DFT results

CoF2 in Pbcn | r2SCAN+U shifted to the HSE06 gap | optical absorption edge at 1 μm⁻¹ (direct transitions only) 5.28 eV | calculated absorption edge offset above E_g 0.29 eV | optical absorption edge at 10 μm⁻¹ (direct transitions only) 7.29 eV | α_dir(589 nm) 0.00 per μm | ideal solar conversion efficiency of a 0.5 micron thick PV cell without phonon-assisted absorption 0.0 %
LaGaO3 in Imma | r2SCAN shifted to the HSE06 gap | optical absorption edge at 1 μm⁻¹ (direct transitions only) 5.48 eV | calculated absorption edge offset above E_g 0.28 eV | optical absorption edge at 10 μm⁻¹ (direct transitions only) 6.18 eV | α_dir(589 nm) 0.00 per μm | ideal solar conversion efficiency of a 0.5 micron thick PV cell without phonon-assisted absorption 0.0 %
C5H4N4S in Ibam | r2SCAN+rVV10 shifted to the HSE06 gap | optical absorption edge at 1 μm⁻¹ (direct transitions only) 3.25 eV | calculated absorption edge offset above E_g 0.15 eV | optical absorption edge at 10 μm⁻¹ (direct transitions only) 3.32 eV | α_dir(589 nm) 0.00 per μm | ideal solar conversion efficiency of a 0.5 micron thick PV cell without phonon-assisted absorption 2.5 %
BiKP4O12 in P2_1 | r2SCAN shifted to the HSE06 gap | optical absorption edge at 1 μm⁻¹ (direct transitions only) 6.65 eV | calculated absorption edge offset above E_g 0.03 eV | optical absorption edge at 10 μm⁻¹ (direct transitions only) 6.73 eV | α_dir(589 nm) 0.00 per μm | ideal solar conversion efficiency of a 0.5 micron thick PV cell without phonon-assisted absorption 0.0 %
Tl2ZnI4 in P21 | r2SCAN+rVV10 shifted to the HSE06 gap | optical absorption edge at 1 μm⁻¹ (direct transitions only) 3.70 eV | calculated absorption edge offset above E_g 0.15 eV | optical absorption edge at 10 μm⁻¹ (direct transitions only) 3.98 eV | α_dir(589 nm) 0.00 per μm | ideal solar conversion efficiency of a 0.5 micron thick PV cell without phonon-assisted absorption 0.6 %
Np3PaK4O12 in C2/m | r2SCAN shifted to the HSE06 gap | optical absorption edge at 1 μm⁻¹ (direct transitions only) 3.22 eV | calculated absorption edge offset above E_g 0.21 eV | optical absorption edge at 10 μm⁻¹ (direct transitions only) 3.25 eV | α_dir(589 nm) 0.00 per μm | ideal solar conversion efficiency of a 0.5 micron thick PV cell without phonon-assisted absorption 2.8 %
C10H13NO in P1 | r2SCAN+rVV10 shifted to the HSE06 gap | optical absorption edge at 1 μm⁻¹ (direct transitions only) 5.23 eV | calculated absorption edge offset above E_g 0.06 eV | optical absorption edge at 10 μm⁻¹ (direct transitions only) 5.49 eV | α_dir(589 nm) 0.00 per μm | ideal solar conversion efficiency of a 0.5 micron thick PV cell without phonon-assisted absorption 0.0 %
C38H32F2N2Si2 in P-1 | r2SCAN+rVV10 shifted to the HSE06 gap | optical absorption edge at 1 μm⁻¹ (direct transitions only) 3.18 eV | calculated absorption edge offset above E_g 0.24 eV | optical absorption edge at 10 μm⁻¹ (direct transitions only) 3.23 eV | α_dir(589 nm) 0.00 per μm | ideal solar conversion efficiency of a 0.5 micron thick PV cell without phonon-assisted absorption 2.3 %